Within PET-MAD-S 1.6 (machine-learned potential), orthorhombic Cd4 Pb1 Se5 [Imm2] (+5.4% shear, axes [100] and [010]) is found to have a strain energy of 1.608 meV atom⁻¹ and a shear component of the stress tensor of 0.315 GPa.

Within r2SCAN, LiNbOsGe [F-43m] is found to have a conduction-band effective mass of 0.34 m₀.

rhombohedral Ga1 O4 Sc1 Zn1 [R3m] was studied in PBEsol, where its atomic volume equals 11.2 Å³ per atom.

rhombohedral Ni1 Pt1 [R-3m] (under biaxial strain of +0.5% in the (11-20) plane) was studied in SevenNet-l3i5 (machine-learned potential), where its lowest Γ-point phonon frequency excluding acoustic modes (imaginary reported as negative) equals 131.3 cm⁻¹.

Within AM05, tetragonal Nb1 O4 Ti1 [I-4m2] is found to have a net magnetic moment μ of 0.10 μ_B/atom.

V2MoAu [P4/mmm] was studied in PBEsol, where its elastic tensor component C13 equals 162.5 GPa, its elastic tensor component C33 equals 295.1 GPa, its elastic tensor component C44 equals 72.02 GPa, its direction-averaged ωp equals 4.595 eV, its ħω_p,ab equals 4.567 eV and its bare c-axis plasma frequency ωp,c equals 4.652 eV.

Within r2SCAN, monoclinic Br3 Ca1 P1 Zn2 [Pm] is found to have an average Ca-site bond length (4 nearest neighbors) of 2.779 Å.

Within BLYP, tetragonal Br4 Rb2 Se1 [I4/mmm] is found to have an atomic volume of 44.3 Å³ per atom.

rhombohedral Bi1 O12 Y6 [R-3] (under biaxial strain of -4.5% in the (11-20) plane) was studied in vdW-DF3-opt1, where its atomic volume equals 13.2 Å³ per atom.

Hf4InAl [P-6m2] (on the lattice of Sc4InAl) was studied in SOGGA11, where its DOS near EF (about ±0.2 eV) equals 1.034 states/eV per atom.

α-AgGaO2 [R-3m] was studied in PBEsol (remark: doubtful), where its ε(0) equals 11.4.

Within PBEsol, tetragonal Cd2 Ge1 Sb4 Si1 [I-4] is found to have an atomic volume of 30.4 Å³ per atom.

triclinic Al1 In1 S5 Te1 [P1] was studied in PBEsol, where its GH equals 12.90 GPa, its Hill-averaged Young's modulus equals 32.67 GPa, its Hill-averaged Poisson ratio equals 0.267, its vL (polycrystal) equals 3.387 km/s and its isotropic aggregate VS equals 1.911 km/s.

Within rSCAN, tetragonal Ga1 In1 Lu1 Y1 [P4mm] (remark: doubtful) is found to have a DOS near EF (about ±0.2 eV) of 0.539 states/eV per atom and a mean Fermi speed of 4.790 10⁵ m/s.

Within PBEsol, trigonal B2 S2 Ti3 Zr1 [P3m1] is found to have an atomic volume of 13.7 Å³ per atom.

Within r2SCAN, CaAg4P2 [Cmmm] (+1.6% biaxial strain in the (001) plane, other dimensions held) is found to have a lowest Γ-point phonon frequency excluding acoustic modes (imaginary reported as negative) of 64.08 cm⁻¹.

cubic Ag3 Na1 Se4 Zr1 [P-43m] was studied in MACE-MPA-0+D3(BJ) (machine-learned potential) (remark: without LO-TO splitting), where its top zone-centre optical mode equals 256 cm⁻¹.

trigonal Mg2 S3 Zn1 [P-3m1] was studied in GW (G0W0@HSE06), where its computed E_gap equals 3.26 eV.

Within PBEsol, tetragonal Al3 Ga3 Ni2 Ru4 [I4/mmm] is found to have a vL (polycrystal) of 6.191 km/s, an isotropic aggregate VS of 3.365 km/s and a Debye temperature ΘD from the average sound velocity of 477.6 K.

Within r2SCAN, monoclinic At1 Ba1 H1 O1 [C2/m] is found to have a conduction-band effective mass of 0.30 m₀.

Within HISS+SOC, hexagonal Nb1 Zn2 [P6/mmm] is found to have a computed E_gap of 0.00 eV.

tetragonal Ba1 Br4 Cs2 I2 Mg1 [I4/mmm] was studied in r2SCAN+SOC (remark: doubtful: it includes the strain energy of another functional's geometry), where its heat of formation equals -2.06 eV atom⁻¹.

Within HSE06, cubic La3 O1 Zn1 [Pm-3m] (lattice parameters set to MgLa3O values) (remark: without LO-TO splitting) is found to have a top zone-centre optical mode of 322 cm⁻¹.

KAgZnSeS [P-1] was studied in HSE06, where its computed E_gap equals 2.57 eV.